ordered In0.5Ga0.5P0.125Sb0.875 [#6], neutral Sb vacancy (site 3 of 7), calculated in a cell of 32 atoms
functional: r2SCAN meta-GGA
mean outward NN displacement Δr around the defect: -0.443 Å
largest displacement of a host atom: 1.005 Å

As2CdHg4I4 [#4], neutral As on the Hg site (site 3 of 4), calculated in a cell of 44 atoms
functional: r2SCAN meta-GGA
mean outward NN displacement Δr around the defect: -0.193 Å
largest displacement of a host atom: 0.345 Å